Computed values

We ran HSE06 on r2SCAN geometries on a Ga atom (bonded to 4 O at 1.81 to 1.91 Å) in non-crystalline In–Ga–Zn oxide with [In]:[Ga]:[Zn] = 1:2:1 (defect-free, quenched sample 6) (remark: such values missed their lab check; a learned potential made the glass) and found that its quadrupole coupling C_Q of ⁷¹Ga is 18.9 MHz.